Computed values

r2SCAN run on BiAlNi2Zr2 [No. 122] finished: static k value = 26.6
r2SCAN run on Zn2CsHP2O8 [No. 64] finished: shortest H–O distance = 1.20 Å, shortest P–O distance = 1.53 Å, shortest Zn–O distance = 1.93 Å, shortest Cs–O distance = 3.15 Å
r2SCAN run on Tb2GeB2O8 [No. 60] finished: r.m.s. amplitude of vibration of boron parallel to the a axis at 298 K = 0.063 Å, r.m.s. amplitude of vibration of boron parallel to the b axis at 298 K = 0.061 Å, √⟨u_c²⟩ of B at 298 K = 0.067 Å, r.m.s. amplitude of vibration of oxygen parallel to the a axis at 298 K = 0.070 Å, r.m.s. amplitude of vibration of oxygen parallel to the b axis at 298 K = 0.074 Å, √⟨u_c²⟩ of O at 298 K = 0.080 Å
r2SCAN run on SrCuS2O8 [No. 2] (remark: without LO-TO splitting) finished: highest optical phonon frequency at Γ = 1172 cm^-1
r2SCAN run on ScZnSr2O5 [No. 36] finished: Sr-projected mean phonon frequency = 143 cm^-1, Zn-projected mean phonon frequency = 176 cm^-1, Sc-projected mean phonon frequency = 219 cm^-1, O-projected mean phonon frequency = 349 cm^-1
PBEsol + spin-orbit coupling run on Hf3N [No. 182] finished: superconducting Tc (mu* = 0.10) = 0.00 K, superconducting Tc (mu* = 0.16) = 0.00 K
r2SCAN + spin-orbit coupling run on Pt2PdZnO6 [No. 65], mobile holes (h⁺) (remark: The undoped crystal's own electrons and holes change the coefficient by 10 μV/K or more up to 10¹⁹ per cm³ at 900 K, and the second set's often at heavier doping and lower temperature too. Those values hang on the gap, and on giving electrons and holes the same relaxation time. r2SCAN usually makes a gap too narrow. HSE06 gives these bands a gap of 2.18 eV) finished: Seebeck coefficient at 900 K and a carrier concentration of 1e+18 cm⁻³ = 402 μV/K, Seebeck coefficient at 900 K and a carrier concentration of 1e+19 cm⁻³ = 539 μV/K, Seebeck coefficient at 900 K and a carrier concentration of 1e+20 cm⁻³ = 357 μV/K, Seebeck coefficient at 900 K and a carrier concentration of 1e+21 cm⁻³ = 154 μV/K
r2SCAN + spin-orbit coupling run on ZrP2Se6 [No. 146] finished: σ/τ at zero doping and T = 900 K = 0.00030 ×10¹⁸ per Ω m s